[DD-PBE0] interstitially incorporated O2 molecule in amorphous-phase InGaZnO4, mean over sites beside voids (remark: a learned potential made the glass; not checked against measurements, and a related check on crystals missed): effective correlation energy U = 0.38 eV
[ωB97M-V/C-PCM//B3LYP-D4] Si–Si bond scission by HF2⁻ in water for the silicon model cluster SiH2(OH)–Si(OH)3, 3 further explicit waters, etchant at 1 mol/L, associative path (remark: this method missed its lab check; the change with temperature is unreliable; B3LYP-D4 and ωB97M-V disagree, so the saddle may be misplaced): log10 of the Eyring rate per bond in s⁻¹ (80 °C, 1 mol/L of etchant) = 0.4
[DLPNO-CCSD(T)/CBS//B3LYP-D4 plus ωB97M-V/SMD solvation] HF2⁻ pathway for Si–O cleavage of the SiO_xN_y model cluster Si(NH2)(OH)2-OSiH3 in water, 3 further explicit waters, etchant at 1 mol/L, associative path (remark: this method missed its lab check): Gibbs energy of the reactant complex relative to the separated reactants (25 °C) = 17.8 kJ/mol, Gibbs energy of the first transition state relative to the separated reactants (Si-F forms, 25 °C) = 44.0 kJ/mol, Gibbs energy of the first intermediate relative to the separated reactants (adduct, 25 °C) = -27.9 kJ/mol, Gibbs energy of the second transition state relative to the separated reactants (Si-F forms, 25 °C) = 24.1 kJ/mol, Gibbs energy of the second intermediate relative to the separated reactants (adduct, 25 °C) = -23.6 kJ/mol, Gibbs energy of the third transition state relative to the separated reactants (Si-O breaks, 25 °C) = 34.5 kJ/mol
[RPBE//r²SCAN+rVV10] hydroxylated monoclinic ZrO2(001) surface with a bridging OH density of 7.5 nm⁻², reaction O-H* + ZrCp(NMe2)3 → O-Zr(C5H5)(NMe2)2* + HNMe2 (first ligand exchange), 1.07 nm² cell (remark: r2SCAN+rVV10 missed its lab check on barriers): activation barrier (from the adsorbed state) = 0.18 eV, transition-state energy (relative to the separated reactants) = 2.31 eV, reverse barrier (from the adsorbed products) = 0.34 eV
[ωB97M-V/SMD//B3LYP-D4 with no outer waters] the aqueous equilibrium [Ru(H2O)6]³⁺ + C3H5O3⁻ ⇌ [Ru(C3H5O3)(H2O)4]²⁺ + 2 H2O, ligand, in any protonation state: L-lactate (remark: this method missed its lab check; the method's mean absolute error on like measurements is 8.1 log units): log10 of the binding constant at 25 °C = 14.4, standard Gibbs energy of reaction at 25 °C = -82.3 kJ/mol
[ωB97M-V/SMD//B3LYP-D4] cleavage of the Si–N bond of SiF2-NH in cyclic SiF2NH(SiH2NH)2, a cluster model for silicon nitride, by aqueous OH⁻, 3 further explicit waters, etchant at 1 mol/L, associative path (remark: this method missed its lab check): electronic energy of the reactant complex relative to the separated reactants = -43.6 kJ/mol, electronic energy of the first transition state relative to the separated reactants (Si-O forms) = -16.4 kJ/mol, electronic energy of the first intermediate relative to the separated reactants (adduct) = -118.1 kJ/mol, electronic energy of the second transition state relative to the separated reactants (H transfer) = -60.5 kJ/mol, electronic energy of the second intermediate relative to the separated reactants (adduct) = -74.5 kJ/mol, electronic energy of the third transition state relative to the separated reactants (Si-N breaks and H transfer) = -66.9 kJ/mol
[LAK on r²SCAN geometries] a-In–Ga–Zn–O with cation ratio In:Ga:Zn = 1:1:2, Ga atom (bonded to 4 O; 3.27 Å from the defect) at interstitial H (charge -1; as H on metal; nearest metals Zn at 1.7 Å, In at 1.9 Å, Zn at 3.2 Å, Ga at 3.3 Å and Ga at 3.3 Å) (remark: such values missed their lab check; a learned potential made the glass; usually not the lowest form at this charge): quadrupole coupling C_Q of ⁷¹Ga = -8.0 MHz
[r²SCAN+rVV10] free-standing rutile (P42/mnm) SnO2(110) slab with 4 cation layers, 2×1 cell, with 2 × (O replaced by 2 F) on each face per 43 Å² cell (remark: not checked against measurements): mean bond length in cation layer 1 (counted from the surface, mean of both faces) = 2.042 Å, mean bond length in cation layer 2 (counted from the surface, mean of both faces) = 2.061 Å
[r²SCAN on HSE06 geometries] monoclinic HfO2 [P21/c], Al on Hf's site next to N on O's site, charge -1, spin 1/2, on the O site with 3 Hf at a mean 2.08 Å, about C1 symmetry, nucleus: O with 1 Al at 1.85 Å and 2 Hf at 2.02 to 2.12 Å, 2.73 Å from the atom with the most spin (remark: this charge is never the stable one; in a test radical the isotropic part was over 25% off the all-electron value): isotropic ¹⁷O hyperfine coupling a = -7.51 MHz, axial ¹⁷O hyperfine coupling b (A∥ = a + 2b) = -3.33 MHz
[r²SCAN-D4//ωB97X-D3(BJ)] gas-phase dissociation SiH3(OPh) → SiH2(OPh) + H (remark: not checked against measurements): bond dissociation energy at 0 K = 3.73 eV
[ωB97X-D3(BJ)] gaseous AlCl3(OH2), name: aquatrichloroaluminium: Hirshfeld charge on the Al atom = 0.41 e, least positive Hirshfeld charge on one Cl atom = -0.24 e, most positive Hirshfeld charge on one Cl atom = -0.23 e, Hirshfeld charge on the aqua ligand = 0.30 e
[PBEsol on HSE06 geometries] beta-trisilicon tetranitride, C_N–C_Si complex, charge 0, spin 1/2, on the N site with 3 Si at a mean 1.73 Å, about Cs symmetry, nucleus: Si with 4 N at 1.72 to 1.77 Å, 4.03 Å from the atom with the most spin, mean of 2 alike (remark: the isotropic part lacks core polarization): isotropic ²⁹Si hyperfine coupling a = -4.59 MHz, axial ²⁹Si hyperfine coupling b (A∥ = a + 2b) = -0.65 MHz
[HSE06 on r²SCAN+rVV10 geometries] single-layer Ga2Se3 with an α-In2Se3-type structure, at +2% biaxial strain, in a form with sixfold metals and the middle anion centred (AbCaB), on the polar form's lattice (remark: not checked against measurements): energy relative to the polar form = 611.65 meV per 5-atom cell
[binary-encounter-Bethe (BEB) theory on Hartree-Fock orbitals with an ωB97M-V threshold] gaseous As(OH)2, name: dihydroxoarsenic (remark: not checked against measurements): electron-impact ionization rate coefficient (Maxwellian electrons, kT = 2 eV) = 3.3e-16 m³/s, electron-impact ionization rate coefficient (Maxwellian electrons, kT = 3 eV) = 1.9e-15 m³/s, electron-impact ionization rate coefficient (Maxwellian electrons, kT = 5 eV) = 1e-14 m³/s, electron-impact ionization rate coefficient (Maxwellian electrons, kT = 10 eV) = 4.8e-14 m³/s
[transition-state theory on ωB97M-V//r²SCAN+rVV10] amorphous SiO2 surface bearing 4.1 OH groups per nm², reaction O-H* + AlMe3 → O-AlMe2* + CH4 (AlMe3 = trimethylaluminium) at a full inhibitor layer of acetic acid (bound by AcOH + OH* → C2H3O2* + H2O; 3.4 per nm²), less one molecule per cell,, 1.45 nm² cell, gas at 10 Pa (remark: not checked against measurements; one patch of a glass that a learned potential made; the slab has a lower form; with estimated vibrations): Arrhenius activation energy of the reaction from the adsorbed state (250 °C) = 0.78 eV, log10 of the rate constant of the reaction from the adsorbed state in s⁻¹ (250 °C) = 5.6, log10 of the reverse rate constant in s⁻¹ (250 °C) = -6.3, Arrhenius activation energy of desorption of the gaseous product (250 °C) = 0.04 eV, log10 of the rate constant of desorption of the gaseous product in s⁻¹ (250 °C) = 12.5, log10 of the reaction probability per collision (250 °C) = -2.5
[HSE] interstitial H near the interface of SiO2 on Si(001) under 1.5% biaxial tension, 5.5 Å into the amorphous SiO2 from interface 1, bonded to 1 O at charge +1, bonded to 1 Si at charge -1 (remark: one site in one model; a metastable level; this method missed its lab check; includes rebonding): mass-weighted displacement ΔQ between the charge states (0/-1) = 6.9 amu^½ Å
[HSE06 on r²SCAN geometries] a-In–Ga–Zn–O with cation ratio In:Ga:Zn = 2:1:2, O atom (bonded to 1 In, 1 Ga and 1 Zn; 3.20 Å from the defect) at an O vacancy (charge 0; the missing O was bonded to 2 In, 1 Ga and 1 Zn; nearest metals Zn at 1.5 Å, In at 1.9 Å, Ga at 2.5 Å, In at 2.6 Å and Zn at 3.1 Å) (remark: such values missed their lab check; a learned potential made the glass; the sign means little, as η is near 1): quadrupole coupling C_Q of ¹⁷O = 4.07 MHz
[rev-vdW-DF2] the reaction Mo((CH3)3CN)2Cl2* → Mo(CH3C(CH2)(CH3)N)((CH3)3CN)Cl2* + H* on Mo(110) precovered with 6.8 N per nm², 1.75 nm² cell (remark: the surface itself rearranges; the layer rearranges into a higher form than its reference, and a lower one may exist): C-H distance in the transition state (breaking bond) = 1.68 Å, magnitude of the transition state's imaginary frequency (rigid slab) = 821 cm-1, net Bader charge on the adsorbate in the transition state = -1.58 e, zero-point correction to the forward barrier = -0.17 eV
[PBEsol on r²SCAN+rVV10 geometries] Ruddlesden-Popper phase Sr2TiO4, (001) film at 0% biaxial strain, space group I4/mmm, the ideal Ruddlesden-Popper cell's axes a ≤ b (remark: not checked against measurements): mean Born effective charge of Sr along a = 2.38 e, mean Born effective charge of Sr along b = 2.38 e, mean Born effective charge of Sr along c = 2.71 e, mean Born effective charge of Ti along a = 7.02 e, mean Born effective charge of Ti along b = 7.02 e, mean Born effective charge of Ti along c = 5.15 e
[scalar-relativistic LDA] an isolated pair of neutral Mg and Ta atoms, lowest electronic state found, relative to the separate atoms (remark: not checked against measurements; lacks spin-orbit coupling, which matters here): interaction energy (2.6 Å apart) = -0.761 eV
[HSE] a-In–Ga–Zn–O with cation ratio In:Ga:Zn = 1:1:4, O vacancy (charge +1; the missing O was bonded to 2 In and 2 Zn; nearest metals In at 1.7 Å, Zn at 2.0 Å, Zn at 2.3 Å, Ga at 3.0 Å and In at 3.1 Å) (remark: not checked against measurements; a learned potential made the glass): energy relative to the mean of the two neighbouring charge states (positive if this form is never stable) = 0.45 eV
[HSE06 on r²SCAN geometries] a-In–Ga–Zn–O with cation ratio In:Ga:Zn = 3:1:2, In atom (neighbours O at 2.05, 2.13, 2.17 and 2.18 Å; H at 1.84 Å; nearest metal Zn at 3.05 Å; 1.84 Å from the defect) at an O vacancy holding one H (charge 0; as H on metal; the missing O was bonded to 3 In; nearest metals In at 2.0 Å, In at 2.2 Å, In at 2.4 Å, Zn at 3.4 Å and Zn at 3.5 Å) (remark: a learned potential made the glass; it may ionize in a larger cell; this form is never the stable one in HSE06): net s spin on the atom (in its PAW sphere) = 0.030 electrons, net p spin on the atom (in its PAW sphere) = 0.028 electrons, net d spin on the atom (in its PAW sphere) = 0.004 electrons
[LC-ωPBE-D3(BJ)/SMD//B3LYP-D4] aqueous cleavage of the Si-O bond of Si(CH3)3-OSi(OH)3 (a cluster model of a silylated oxide or low-k film) by water (helped by H3PO4), 3 further explicit waters, etchant at 1 mol/L, direct path with no adduct (remark: this method missed its lab check): Gibbs energy barrier at 25 °C (largest rise from the reactants or any minimum reached first) = 97.5 kJ/mol, log10 of the Eyring rate per bond in s⁻¹ (25 °C, 1 mol/L of etchant) = -4.3
[r²SCAN ΔSCF on r²SCAN+rVV10 geometries] amorphous Al2O3 bearing 7.2 OH groups per square nanometer, C atom (bonded to 3 H and Si; one of 3 alike) of intact adsorbed SiMe3(OH), coverage 0.90 per nm² (remark: not checked against measurements; one small patch, and a learned potential made the glass; the surface is metastable, as it has a lower form): core-level C 1s binding-energy shift (relative to C bonded to 3 H and Si in gaseous SiMe3(OH)) = 0.23 eV, initial-state part of the C 1s shift (relative to C bonded to 3 H and Si in gaseous SiMe3(OH)) = 1.10 eV, final-state (screening) part of the C 1s shift (relative to C bonded to 3 H and Si in gaseous SiMe3(OH)) = -0.87 eV